Crystal  Space group  Case  Theory  Theoretical energy band gap [eV]
Cd7Sn  P4/mmm  -  DFT-r2SCAN  0.00
Ru5Ni3Ge4  Pmm2  on the lattice of Co5Ni3Ge4  DFT-PBEsol  0.00
AgAlSb4O12  P2/m  +2.25% shear strain between [100] and [010]  PW91  0.00
tetragonal Ge₂ZnO₃  P4mm  using the Sn₂ZnO₃ cell parameters  HSE06@PBE  2.21